Simulation summary

Compound, Symmetry, Method, Remark, Ratio of bulk modulus to shear modulus, Longitudinal sound velocity [km/s], Transverse wave speed cT [km/s], Debye-averaged speed of sound [km/s], Debye characteristic temperature [K], Minimum lattice thermal conductivity κ_min [W m⁻¹ K⁻¹]
La4SnSeS2, "P2/m, #10", r2SCAN+rVV10, "metallic, and in good metals electrons carry most of the heat", 1.81, 4.54, 2.56, 2.85, 278, 0.58